DFT results

## titanium tantalum nitride (Ti$_3$TaN) in Pm$\bar{3}$m, substitutional C impurity at the N site, sublattice concentration 1/8
hybrid DFT (HSE06) results
substitution energy: 2.27 eV

## B8 aluminum monophosphide, substitutional Pd impurity at the Al site, sublattice concentration 1/24
r²SCAN+D3(BJ)-ATM results
substitution energy: 0.69 eV

## stannite-type copper zinc tin selenide, substitutional Ga impurity at the Cu site, sublattice concentration 1/10
DFT-PBEsol results
remark: doubtful
substitution energy: 0.21 eV

## Mn2Fe3Ni3 in P4mm, Pd substituting for Ni (next to 4 Fe, 4 Mn and 4 Ni), 1 in 12
PET-OMat-S (machine-learned potential) results
substitution energy: 0.10 eV

## beryllium mercury sulfide (BeHg$_3$S$_4$) in I$\bar{4}$2m, substitutional Cd impurity at the Hg site (site 1 of 2), sublattice concentration 1/24
DFT-PBEsol results
substitution energy: -0.88 eV

## V$_2$Ru$_3$Ir$_3$ intermetallic in P$\bar{6}$m2, substitutional Au impurity at the Ir site, sublattice concentration 1/9
DFT-PBEsol results
substitution energy: 1.14 eV

## Ba10Bi4O3 in I4/mmm, Pb substituting for Bi (9-fold site), 1 in 8
optB88-vdW results
remark: doubtful: it includes the strain energy of another functional's geometry
substitution energy: 0.69 eV

## Ta$_2$W intermetallic in C2/m, substitutional Mo impurity at the W site, sublattice concentration 1/12
MACE-MPA-0 (machine-learned potential) results
substitution energy: -0.15 eV

## MgHfZn$_{11}$ intermetallic in P$\bar{1}$, substitutional Cd impurity at the Zn site (site 5 of 7), sublattice concentration 1/22
hybrid DFT (HSE06) results
substitution energy: 0.37 eV

## tantalum boride (Ta$_3$B$_2$) in P4/mbm, substitutional W impurity at the Ta site (12-fold site), sublattice concentration 1/18
DFT (r2SCAN) results
substitution energy: -0.03 eV

## La$_8$Rh$_5$Ag intermetallic in I$\bar{4}$, substitutional Cu impurity at the Rh site (site 2 of 2), sublattice concentration 1/10
r²SCAN+SOC results
remark: doubtful: it includes the strain energy of another functional's geometry
substitution energy: 1.65 eV

## Mn$_6$ZnGeN$_2$ in P4/mmm, substitutional Co impurity at the Zn site, sublattice concentration 1/4
MACE-MPA-0 (machine-learned potential) results
substitution energy: 0.60 eV

## tantalum gallium carbide (Ta$_5$Ga$_2$C$_3$) in R$\bar{3}$m, substitutional Si impurity at the Ga site, sublattice concentration 1/8
r²SCAN+SOC results
substitution energy: 0.33 eV

## H6AlO4I in C2/c, Sn substituting for Al, 1 in 4
MACE-MPA-0+D3(BJ) (machine-learned potential) results
substitution energy: 4.79 eV

## Y$_2$CoZn intermetallic in Fm$\bar{3}$m, substitutional Ni impurity at the Co site, sublattice concentration 1/8
DFT (LDA) results
remark: doubtful: it includes the strain energy of another functional's geometry
substitution energy: -0.55 eV

## rhombohedral perovskite LaNiO$_3$, substitutional P impurity at the Ni site, sublattice concentration 1/8
DFT (r2SCAN) results
substitution energy: -5.61 eV

## zirconium oxide (Zr$_3$O) in P6$_3$22, substitutional F impurity at the O site, sublattice concentration 1/6
hybrid DFT (HSE06) results
substitution energy: 1.97 eV

## pentaniobium trisilicide in Fmmm, substitutional Y impurity at the Nb site (site 3 of 3), sublattice concentration 1/20
SevenNet-l3i5 (machine-learned potential) results
substitution energy: 0.21 eV

## ordered In$_{0.25}$Al$_{0.75}$As$_{0.5}$Sb$_{0.5}$ in P3m1, substitutional Sn impurity at the As site (next to 4 Al), sublattice concentration 1/8
DFT (r2SCAN) results
substitution energy: 1.74 eV

## niggliite (PtSn), substitutional Si impurity at the Pt site, sublattice concentration 1/16
DFT-PBEsol results
remark: doubtful
substitution energy: 1.85 eV

## cobalt nickel silicide (Co$_3$NiSi$_2$) in Pmn2$_1$, substitutional Pd impurity at the Co site (site 2 of 3), sublattice concentration 1/12
hybrid DFT (HSE06) results
remark: doubtful: it includes the strain energy of another functional's geometry
substitution energy: -0.33 eV

## NbWS4 in Cm, V substituting for Nb (site 1 of 2), 1 in 6
rVV10 results
substitution energy: 0.47 eV

## Ti$_4$BN$_2$ in Cmcm, substitutional As impurity at the N site, sublattice concentration 1/12
hybrid DFT (HSE06) results
substitution energy: 5.15 eV

## Ca$_6$SeTe$_5$ in C2/m, substitutional I impurity at the Te site (site 1 of 3), sublattice concentration 1/20
PET-OMat-S (machine-learned potential) results
substitution energy: 0.26 eV